Calculated properties

GeSiO4 [P-421m], (100) surface, 4.3 Å film
functional: HSE06@PBE
E_vac − E_CBM: 5.02 eV

wolframite InNbO4 (001), thickness t = 7.8 Å
functional: PBE
E_vac − E_CBM: 4.10 eV

CaCd2C3N6 [C2/m], (010) surface, 10.7 Å film
functional: r²SCAN
E_vac − E_CBM: 2.58 eV

WMoTe4 [Cm], sheet, 4 layers
functional: LDA
remark: doubtful
E_vac − E_CBM: 4.20 eV

Pb5S4Se [I4/mmm], (110) surface, 8.8 Å film
functional: LDA
E_vac − E_CBM: 3.87 eV

ScBiSb2Te6, two-dimensional crystal
functional: HSE06
remark: doubtful
E_vac − E_CBM: 4.39 eV

anhydrite (CaSO4) [Cmcm], (100) surface, 10.5 Å film
functional: r²SCAN
E_vac − E_CBM: 1.33 eV

Si2N2O [Cmc21], (110) surface, 18.8 Å film
functional: PBE0@PBE
E_vac − E_CBM: 2.06 eV

cotunnite-type CaH2 (100) [Pnma, no. 62], thickness t = 5.9 Å
functional: PBE+D3
E_vac − E_CBM: 2.41 eV

HgZnSeTe (11-20) [P3m1, no. 156], thickness t = 6.5 Å
functional: PBE+D3
E_vac − E_CBM: 3.79 eV

CdHgZn2S4 (010) [Cm, no. 8], thickness t = 9.9 Å
functional: r²SCAN
E_vac − E_CBM: 4.07 eV

InAlTe2, two-dimensional crystal
functional: PBE
remark: doubtful
E_vac − E_CBM: 3.50 eV